First-principles data

With PBEsol, we obtain for Ru2Co3PtAl6 (P4/mmm, no. 123) a D(E) averaged from about 0.4 eV below to about 0.4 eV above E_F of 0.539 states/eV per atom, a spin polarisation near the Fermi level of 2.59 %, a Voigt–Reuss–Hill shear modulus of 101.5 GPa, an E_Hill of 260.4 GPa, an elastic stiffness constant C11 of 280.2 GPa and an elastic stiffness constant C12 of 169.0 GPa.
With r2SCAN, we obtain for Hf3FeCo2 (P-3m1, no. 164) (+6.75% shear strain between [11-20] and [1-100]) a D(E) averaged from about 0.4 eV below to about 0.4 eV above E_F of 0.435 states/eV per atom, a spin polarisation near the Fermi level of 56.34 % and a maximum local spin moment of 1.295 μB.
Calculations on Hf6SnBi2 (P-62m, no. 189) (P-62m order with 50% unlike pairs) with rMS-RPBEl yield a D(E) averaged from about 0.4 eV below to about 0.4 eV above E_F of 0.583 states/eV per atom.
Calculations on Sn3Zn4SeTe6 (C2/m) with r2SCAN yield a D(E) averaged from about 0.4 eV below to about 0.4 eV above E_F of 0.211 states/eV per atom.
With rev-vdW-DF2, we obtain for TaMo3Se6Te2 (Cm) (-1% uniaxial strain along [100]) a D(E) averaged from about 0.4 eV below to about 0.4 eV above E_F of 0.371 states/eV per atom.
With HSE12s, we obtain for MnCoPd2Ni8 (P-1, no. 2) (+2.4% biaxial strain in the (001) plane) a D(E) averaged from about 0.4 eV below to about 0.4 eV above E_F of 0.247 states/eV per atom, a spin polarisation near the Fermi level of -14.76 % and a maximum local spin moment of 4.355 μB.
Calculations on W5Mo7 (P2/m, no. 10) with LDA (remark: doubtful) yield a D(E) averaged from about 0.4 eV below to about 0.4 eV above E_F of 0.578 states/eV per atom.
With mBEEF, we obtain for Ti4InAs3 (P63/mmc, no. 194) (+3% biaxial strain in the (11-20) plane) a D(E) averaged from about 0.4 eV below to about 0.4 eV above E_F of 0.675 states/eV per atom.
Calculations on CoNiAlSi2 (Cm, no. 8) with LDA yield a D(E) averaged from about 0.4 eV below to about 0.4 eV above E_F of 0.243 states/eV per atom.
With LDA, we obtain for Hf7NbC2N2 (Pmm2, no. 25) a D(E) averaged from about 0.4 eV below to about 0.4 eV above E_F of 0.496 states/eV per atom.
Calculations on Bi8O8Te3S (P4/mmm, no. 123) (+4.5% shear strain between [110] and [001]) with SCAN yield a D(E) averaged from about 0.4 eV below to about 0.4 eV above E_F of 0.033 states/eV per atom.
Calculations on GeSi8C3 (P3m1, no. 156) with mBEEF yield a D(E) averaged from about 0.4 eV below to about 0.4 eV above E_F of 0.136 states/eV per atom.